Simulation summary

Crystal & Case & Theory & Remark & Isotropic hyperfine constant A$_{iso}$ of ¹H [MHz] & Principal hyperfine parameter A$_{ii}$ of ¹H (smallest in magnitude) [MHz] & Principal value of A(¹H) with the second-largest magnitude [MHz] & Largest-magnitude principal value of the ¹H hyperfine tensor [MHz] \\
\hline
amorphous InGaZnO$_4$ generated with a cooling rate of 270 K/ps & H atom (neighbours Zn at 1.79 Å (which has 4 O), Zn at 1.97 Å (4 O), In at 2.30 Å (5 O); nearest O at 2.30 and 2.36 Å) at interstitial H (charge 0; as H on metal; nearest metals Zn at 1.8 Å, Zn at 2.0 Å, In at 2.3 Å, Ga at 2.7 Å and Ga at 3.1 Å) & LAK on r2SCAN geometries & a learned potential made the glass; this form is never the stable one in HSE06 & 725 & 723 & 725 & 727 \\